Q: What does r2SCAN+U give for Cu5FeIn6O13 (P-6m2)?
A: The E_form is -1.5 eV/atom.